First-principles data

Crystal; Symmetry; System; Functional; Remark; Energy of substitution [eV]
U2Co2Al; P4/mbm, No. 127; substitutional manganese on the cobalt site (Mn_Co), 1 in 12; PET-OMat-S (machine-learned potential); -; 0.37
W3MoSSe7; Pm, No. 6; substitutional bismuth on the selenium site (Bi_Se) (site 6 of 7), 1 in 14; MS1; doubtful: it includes the strain energy of another functional's geometry; 2.21
CaYAu2Ga4; Amm2, No. 38; substitutional titanium on the calcium site (Ti_Ca), 1 in 4; PET-OMAD-S (machine-learned potential); -; 1.34
K2TlAsCl6; R3, No. 146; substitutional strontium on the potassium site (Sr_K) (site 1 of 2), 1 in 6; r²SCAN; -; -0.73
Sr2MgPt2Sn3; Cm, No. 8; substitutional cadmium on the tin site (Cd_Sn) (site 3 of 3), 1 in 12; HSE06; -; 0.68
BaIrIn4; Pmma, No. 51; substitutional gallium on the indium site (Ga_In) (next to 2 Ir), 1 in 16; HSE06; -; -0.42
cubic HfV2O7; Pa-3, No. 205; substitutional indium on the hafnium site (In_Hf), 1 in 4; PBEsol; -; 8.13
Nb3S4; P63/m, No. 176; substitutional copper on the niobium site (Cu_Nb), 1 in 12; r²SCAN; -; 2.33